DFT results

[GW (G0W0 from PBE)] trigonal YGaSb2 [P3m1]: calculated VBM–CBM gap = 0.49 eV
[PBE+U] monoclinic Ga17Ag5Y4Eu2 [C2/m]: magnetic moment = 0.00 Bohr magnetons per atom
[GGA-PBEsol] monoclinic Ta2AlLaSe8 [C2] (remark: doubtful: it includes the strain energy of another functional's geometry): formation energy per atom = -0.81 eV per atom
[SevenNet-0 (machine-learned potential)] tetragonal Ga2Pd2Sm [I4/mmm]: formation energy per atom = -0.78 eV per atom
[GGA-PBE] hexagonal VZrS4 [P-6m2], -1% biaxial strain in the (0001) plane: DOS within ~0.2 eV of EF = 0.310 states/eV per atom, spin polarisation in the vicinity of the Fermi level = -50.46 %, maximum local spin moment = 0.796 Bohr magnetons
[PET-OMat-S (machine-learned potential)] cubic Al2Ti [Fm-3m]: lowest ω_opt(Γ) (< 0 if imaginary) = 238.8 cm^-1
[Stillinger-Weber (force field)] rhombohedral Hg4SSeTe2 [R3m]: average volume per atom = 29.9 Å3/atom
[GGA-PBE] hexagonal BiAuSr [P6_3/mmc]: formation energy per atom = -0.74 eV per atom
[LDA] AgSbBr4 [P2/m], at 1 GPa: average volume per atom = 27.7 Å3/atom
[r²SCAN] monoclinic Sn2In3CuAg2 [Pm]: lattice parameter a = 5.507 angstrom, length of lattice vector b = 4.256 angstrom, density ρ = 8.028 g/cm3, average nearest-neighbour interatomic distance = 2.794 angstrom, conventional unit cell angle β = 109.5 degrees, min. Ag–1NN distance = 2.736 angstrom
[optB88-vdW] CoCrS2Cl2, sheet: magnetic moment = 0.51 Bohr magnetons per atom
[Tersoff (force field)] trigonal carborundum [P3m1]: E − E(P63mc) = 0.00 meV per atom
[GGA-PBEsol] tetragonal WSnO5 [I4mm] (remark: doubtful: it includes the strain energy of another functional's geometry): formation energy per atom = -1.74 eV per atom
[HSE] Mn2Te3 [R-3]: magnetic moment = 0.00 Bohr magnetons per atom
[GGA-PBEsol] triclinic ZnCd2MgSe4 [P1]: average volume per atom = 26.2 Å3/atom
[optB88-vdW] cobaltous bromide, two-dimensional crystal, +2.4% uniaxial strain along a shortest lattice vector: DOS within ~0.2 eV of EF = 0.770 states/eV per atom, spin polarisation in the vicinity of the Fermi level = -53.00 %, maximum local spin moment = 2.386 Bohr magnetons